Task: estimate the r2SCAN+rVV10 result for C24H16Cu2FeI4N8 in P-1.
Answer: energy separation ΔE to the next valence band 0.18 eV

Task: estimate the DFT (r2SCAN) result for Pb2K2RbF7 in C2/m.
Answer: energy separation ΔE to the next valence band 0.51 eV

Q: What does r2SCAN+rVV10 give for RbNdHgTe3 in Cmcm?
A: The energy separation ΔE to the next valence band is 0.09 eV.

Q: What does DFT (r2SCAN) give for ordered Mg0.75Hg0.25O in Pmn21?
A: The energy separation ΔE to the next valence band is 0.00 eV.

Q: What does r2SCAN+U give for Ti3GeO7 in P21/m?
A: The energy separation ΔE to the next valence band is 0.00 eV.

Q: What does r2SCAN+rVV10 give for C19H14O2 in P-1?
A: The energy separation ΔE to the next valence band is 0.00 eV.

Task: estimate the DFT (r2SCAN) result for Sc3PdAg3O8 in C2/m.
Answer: energy separation ΔE to the next valence band 0.00 eV

Q: What does r2SCAN+rVV10 give for Cs2NaHoI6 in I4/m?
A: The energy separation ΔE to the next valence band is 0.00 eV.

Task: estimate the r2SCAN+rVV10 result for C8H5F3O2 in P21/c.
Answer: energy separation ΔE to the next valence band 0.00 eV

Q: What does DFT (r2SCAN) give for GaBaH5 in P21?
A: The energy separation ΔE to the next valence band is 0.31 eV.

Task: estimate the r2SCAN+rVV10 result for Ta3SBr6Cl in P3m1.
Answer: energy separation ΔE to the next valence band 0.00 eV

Task: estimate the DFT (r2SCAN) result for AcLaK2O4 in P2/m.
Answer: energy separation ΔE to the next valence band 0.01 eV

Q: What does DFT (r2SCAN) give for Y2Cu2O2TeS in P4mm?
A: The energy separation ΔE to the next valence band is 0.00 eV.

Q: What does r2SCAN+rVV10 give for RbLi2VSe4 in I-42m?
A: The energy separation ΔE to the next valence band is 0.02 eV.

Q: What does DFT (r2SCAN) give for NbTaZnO6 in P21212?
A: The energy separation ΔE to the next valence band is 0.00 eV.

Q: What does r2SCAN+rVV10 give for C12H19O4P in P21?
A: The energy separation ΔE to the next valence band is 0.00 eV.

Q: What does r2SCAN+rVV10 give for AlNaRb2Cl6 in Fm-3m?
A: The energy separation ΔE to the next valence band is 0.00 eV.

Q: What does DFT (r2SCAN) give for BaCaB2O5 in P21/c?
A: The energy separation ΔE to the next valence band is 0.00 eV.

Task: estimate the DFT (r2SCAN) result for InTaO4 in Pbcn.
Answer: energy separation ΔE to the next valence band 0.00 eV

Q: What does DFT (r2SCAN) give for BaGa2O4 in P63?
A: The energy separation ΔE to the next valence band is 0.00 eV.

Task: estimate the DFT (r2SCAN) result for ScSO4Cl in P4/nmm.
Answer: energy separation ΔE to the next valence band 0.00 eV

Q: What does r2SCAN+rVV10 give for C22H15ClN2 in P-1?
A: The energy separation ΔE to the next valence band is 0.16 eV.

Task: estimate the DFT (r2SCAN) result for CsB7O12H2 in C2/c.
Answer: energy separation ΔE to the next valence band 0.00 eV

Task: estimate the DFT (r2SCAN) result for HgCd2O3 in R-3m.
Answer: energy separation ΔE to the next valence band 0.00 eV